- N + Cl system (two neutral atoms in free space), CM-frame energies, classical scattering off the repulsive wall of the lowest electronic state found: scalar-relativistic LDA (remark: not checked against measurements) momentum-transfer cross section (at 100 eV) 1.99 Å², momentum-transfer cross section (at 300 eV) 1.13 Å², momentum-transfer cross section (at 1000 eV) 0.461 Å², momentum-transfer cross section (at 3000 eV) 0.181 Å²
- an isolated pair of neutral Ba and Lu atoms, lowest electronic state found, classical scattering by the repulsive part of the potential, by centre-of-mass energy: scalar-relativistic Hartree-Fock (remark: not checked against measurements) momentum-transfer cross section (at 100 eV) 6.06 Å², momentum-transfer cross section (at 300 eV) 3.78 Å², momentum-transfer cross section (at 1000 eV) 2.12 Å², momentum-transfer cross section (at 3000 eV) 1.19 Å²
- an isolated pair of neutral O and Y atoms, lowest electronic state found, classical scattering by the repulsive part of the potential, by centre-of-mass energy: scalar-relativistic ωB97M-V (remark: not checked against measurements) momentum-transfer cross section (at 100 eV) 2.58 Å², momentum-transfer cross section (at 300 eV) 1.60 Å², momentum-transfer cross section (at 1000 eV) 0.780 Å², momentum-transfer cross section (at 3000 eV) 0.347 Å²
- Li + Cl system (two neutral atoms in free space), CM-frame energies, classical scattering off the repulsive wall of the lowest electronic state found: scalar-relativistic CCSD(T) (remark: not checked against measurements) momentum-transfer cross section (at 100 eV) 1.49 Å², momentum-transfer cross section (at 300 eV) 0.692 Å², momentum-transfer cross section (at 1000 eV) 0.260 Å²